First-principles data

DFT (r2SCAN) run on Ag2Au3Zn7 in P2/m finished: Fermi-level density of states = 0.22 per eV per atom